[GGA-PBEsol] tetragonal CoSmSb2 in P4/nmm, neutral cobalt vacancy, supercell of 32 atoms: electronic density of states near the Fermi level (within about 0.4 eV) = 2.376 states/eV per atom, spin polarisation of the electronic states near the Fermi level = 74.06 %, net magnetic moment of the simulation cell (spin only) = 49.3 Bohr magnetons, maximum spin magnetic moment on a single atom = 5.559 Bohr magnetons
[GGA-PBEsol] Ca3BiO6 in R-3: electronic density of states near the Fermi level (within about 0.4 eV) = 0.957 states/eV per atom
[rVV10] monoclinic Cu2Te in C2/m, neutral copper vacancy (11-fold site), supercell of 24 atoms: electronic density of states near the Fermi level (within about 0.4 eV) = 0.306 states/eV per atom
[HSE] orthorhombic GaZn5Ca6 in Cmmm, neutral zinc vacancy (site 1 of 3), supercell of 36 atoms: electronic density of states near the Fermi level (within about 0.4 eV) = 0.515 states/eV per atom
[HSE] rhombohedral ZnAu2Mg4 in R-3m: electronic density of states near the Fermi level (within about 0.4 eV) = 0.245 states/eV per atom
[vdW-DF-C09] orthorhombic ZnPt3Ca2Si4 in C222, antimony-on-silicon substitution (site 1 of 3), 1-in-12 replacement: electronic density of states near the Fermi level (within about 0.4 eV) = 0.388 states/eV per atom
[rVV10] trigonal VMo3Se7Te in P3m1, sulfur-on-selenium substitution (site 4 of 7), 1-in-21 replacement: electronic density of states near the Fermi level (within about 0.4 eV) = 0.240 states/eV per atom, spin polarisation of the electronic states near the Fermi level = -20.85 %, net magnetic moment of the simulation cell (spin only) = 2.728 Bohr magnetons, maximum spin magnetic moment on a single atom = 0.874 Bohr magnetons
[r2SCAN+SOC] trigonal ordered Hf1.5Zr0.5N in P-3m1, neutral zirconium self-interstitial, supercell of 36 atoms: electronic density of states near the Fermi level (within about 0.4 eV) = 0.497 states/eV per atom
[GGA-PBEsol] tetragonal AgPd9Zr2 in P4/mmm: electronic density of states near the Fermi level (within about 0.4 eV) = 0.613 states/eV per atom
[HSE] CuGeAsS in R3m, Si substituting for Ge, 1 in 13: electronic density of states near the Fermi level (within about 0.4 eV) = 0.018 states/eV per atom
[r²SCAN] orthorhombic FeCrCoO4 in Imma, lead-on-iron substitution, 1-in-4 replacement (remark: not the ground state): electronic density of states near the Fermi level (within about 0.4 eV) = 0.219 states/eV per atom, spin polarisation of the electronic states near the Fermi level = -32.29 %, net magnetic moment of the simulation cell (spin only) = 38.11 Bohr magnetons, maximum spin magnetic moment on a single atom = 3.869 Bohr magnetons
[GGA-PBEsol] rhombohedral AlZn2Ba in R3m, neutral barium vacancy, supercell of 32 atoms: electronic density of states near the Fermi level (within about 0.4 eV) = 0.582 states/eV per atom
[HSE] Ca2SnBiO6 in R3: electronic density of states near the Fermi level (within about 0.4 eV) = 0.179 states/eV per atom
[HSE] orthorhombic Zr2MgN3 in Pnma, cobalt-on-magnesium substitution, 1-in-8 replacement: electronic density of states near the Fermi level (within about 0.4 eV) = 0.141 states/eV per atom, spin polarisation of the electronic states near the Fermi level = -1.53 %, net magnetic moment of the simulation cell (spin only) = 2.275 Bohr magnetons, maximum spin magnetic moment on a single atom = 2.130 Bohr magnetons
[r²SCAN] tetragonal Ti2ZrHfN4 in P4/mmm, neutral nitrogen vacancy (next to 4 Hf and 2 Ti), supercell of 32 atoms: electronic density of states near the Fermi level (within about 0.4 eV) = 0.429 states/eV per atom
[r2SCAN+SOC] tetragonal AlNb14Ti in P4/mmm: electronic density of states near the Fermi level (within about 0.4 eV) = 1.181 states/eV per atom
[DFT-LDA] tetragonal Al2ZnTa in P4/mmm: electronic density of states near the Fermi level (within about 0.4 eV) = 0.451 states/eV per atom
[HSE] rock-salt ThC in Fm-3m, boron-on-carbon substitution, 1-in-16 replacement: electronic density of states near the Fermi level (within about 0.4 eV) = 0.334 states/eV per atom
[MS0] Y2FeIr4P3 in C222, Au substituting for Ir (site 2 of 3), 1 in 12: electronic density of states near the Fermi level (within about 0.4 eV) = 0.375 states/eV per atom, spin polarisation of the electronic states near the Fermi level = 13.61 %, net magnetic moment of the simulation cell (spin only) = 7.59 Bohr magnetons, maximum spin magnetic moment on a single atom = 2.451 Bohr magnetons
[r²SCAN] tetragonal ordered Zr2Ga0.5Al0.5 in P4/mcc: electronic density of states near the Fermi level (within about 0.4 eV) = 1.050 states/eV per atom
[GFN1-xTB (tight binding)] Ge2SiC in Pm: electronic density of states near the Fermi level (within about 0.4 eV) = 0.059 states/eV per atom
[HSE] cubic Cu16FeBe15 in Fm-3m: electronic density of states near the Fermi level (within about 0.4 eV) = 0.239 states/eV per atom, spin polarisation of the electronic states near the Fermi level = -9.36 %, maximum spin magnetic moment on a single atom = 3.142 Bohr magnetons
[GGA-PBEsol] tetragonal CuRh4Sr2Sb3 in P-4m2, neutral strontium vacancy, supercell of 30 atoms (remark: doubtful: it relaxed to a cell whose proportions differ from the given one's by over 8%): electronic density of states near the Fermi level (within about 0.4 eV) = 0.616 states/eV per atom
[r2SCAN+rVV10] L12 Fe3Al in Pm-3m: electronic density of states near the Fermi level (within about 0.4 eV) = 0.434 states/eV per atom, spin polarisation of the electronic states near the Fermi level = -46.33 %, maximum spin magnetic moment on a single atom = 2.561 Bohr magnetons; vs measured: Fe3Al (phase not stated): ordered moment = 1.5 μB (for Fe, Fe A site, ordered alloy)
[GGA-PBEsol] L10 FePt in P4/mmm, Zn substituting for Fe, 12.5% Zn: electronic density of states near the Fermi level (within about 0.4 eV) = 0.745 states/eV per atom, spin polarisation of the electronic states near the Fermi level = -40.59 %, net magnetic moment of the simulation cell (spin only) = 23 Bohr magnetons, maximum spin magnetic moment on a single atom = 2.989 Bohr magnetons
[HSE] orthorhombic Al6PtCo5 in Cmmm: electronic density of states near the Fermi level (within about 0.4 eV) = 0.296 states/eV per atom, spin polarisation of the electronic states near the Fermi level = -6.23 %, maximum spin magnetic moment on a single atom = 1.153 Bohr magnetons
[optB86b-vdW] tetragonal ScY4As5 in I4/m, hafnium-on-scandium substitution, 1-in-4 replacement: electronic density of states near the Fermi level (within about 0.4 eV) = 0.139 states/eV per atom
[r²SCAN] trigonal ordered Zr0.25Ti0.75Zn2 in P3m1, cadmium-on-zinc substitution (site 1 of 4), 1-in-24 replacement: electronic density of states near the Fermi level (within about 0.4 eV) = 0.441 states/eV per atom, spin polarisation of the electronic states near the Fermi level = -7.14 %, net magnetic moment of the simulation cell (spin only) = 16.34 Bohr magnetons, maximum spin magnetic moment on a single atom = 1.413 Bohr magnetons
[r2SCAN+SOC] tetragonal SnInAu in P42/mmc, aluminum-on-tin substitution, 1-in-8 replacement: electronic density of states near the Fermi level (within about 0.4 eV) = 0.334 states/eV per atom
[r²SCAN] monoclinic ordered Zr0.5Ti0.5Te2 in P2/m, calcium-on-titanium substitution, 1-in-4 replacement: electronic density of states near the Fermi level (within about 0.4 eV) = 0.289 states/eV per atom
[GGA-PBEsol] orthorhombic InMgCa in Pnma: electronic density of states near the Fermi level (within about 0.4 eV) = 0.615 states/eV per atom
[BEEF-vdW] monoclinic CoNbTiSi2 in C2/m: electronic density of states near the Fermi level (within about 0.4 eV) = 0.654 states/eV per atom